r²SCAN predicts that intermetallic VNi$_6$Ga (No. 123) has a reflectivity (450 nm) of 65 %, a reflectivity (550 nm) of 70 %, a reflectivity (633 nm) of 69 % and a reflectivity (650 nm) of 70 %.
HSE predicts that intermetallic SrCaZnBi$_2$ (No. 36) has a theoretical electronic band gap of 0.39 eV.